{"formula": "C14H6Ag2N2NiO10", "sg": "P-1", "xc": "r²SCAN+rVV10", "O 2p PDOS per atom integrated over occupied states": 4.7, "VBM-referenced center of mass of the occupied O 2p partial DOS [eV]": -4.25, "N 2p PDOS per atom integrated over occupied states": 2.3, "VBM-referenced center of mass of the occupied N 2p partial DOS [eV]": -7.34, "H 1s PDOS per atom integrated over occupied states": 0.6, "VBM-referenced center of mass of the occupied H 1s partial DOS [eV]": -6.43}
{"formula": "Ca2MnSbO6", "sg": "P-1", "xc": "r²SCAN+U", "Mn 3d PDOS per atom integrated over occupied states": 4.9, "VBM-referenced center of mass of the occupied Mn 3d partial DOS [eV]": -3.84, "Sb 5s PDOS per atom integrated over occupied states": 0.7, "VBM-referenced center of mass of the occupied Sb 5s partial DOS [eV]": -8.81, "Sb 5p PDOS per atom integrated over occupied states": 1.1, "VBM-referenced center of mass of the occupied Sb 5p partial DOS [eV]": -5.55}
{"formula": "LuO4Ta", "sg": "I41/a", "xc": "r2SCAN", "Lu 5d PDOS per atom integrated over occupied states": 1.1, "VBM-referenced center of mass of the occupied Lu 5d partial DOS [eV]": -3.12, "Lu 4f PDOS per atom integrated over occupied states": 14, "VBM-referenced center of mass of the occupied Lu 4f partial DOS [eV]": -1.57, "Ta 5d PDOS per atom integrated over occupied states": 2.4, "VBM-referenced center of mass of the occupied Ta 5d partial DOS [eV]": -3.53}
{"formula": "C24H12I4N2", "sg": "P-1", "xc": "r²SCAN+rVV10", "I 5p PDOS per atom integrated over occupied states": 4.8, "VBM-referenced center of mass of the occupied I 5p partial DOS [eV]": -1.84}
{"formula": "Ga2NbPd9", "sg": "P4/mmm", "xc": "r2SCAN", "Ga 4p PDOS per atom integrated over occupied states": 1.9, "gallium 4p band centre (filled states only, Fermi level at zero) [eV]": -3.82}
{"formula": "LaMg8", "sg": "I4/mmm", "xc": "r2SCAN", "La 5d PDOS per atom integrated over occupied states": 3.7, "lanthanum 5d band centre (filled states only, Fermi level at zero) [eV]": -1.21, "La 4f PDOS per atom integrated over occupied states": 0.1, "lanthanum 4f band centre (filled states only, Fermi level at zero) [eV]": -1.00}
{"formula": "Br7GaRb4", "sg": "C2", "xc": "r²SCAN+rVV10", "Rb 4p PDOS per atom integrated over occupied states": 6.0, "VBM-referenced center of mass of the occupied Rb 4p partial DOS [eV]": -9.49, "Ga 4s PDOS per atom integrated over occupied states": 1.0, "VBM-referenced center of mass of the occupied Ga 4s partial DOS [eV]": -7.35, "Ga 4p PDOS per atom integrated over occupied states": 1.6, "Br 4p PDOS per atom integrated over occupied states": 5.6}
{"formula": "Ge2O7Tb2", "sg": "P41212", "xc": "r2SCAN", "O 2p PDOS per atom integrated over occupied states": 5.0, "VBM-referenced center of mass of the occupied O 2p partial DOS [eV]": -1.74}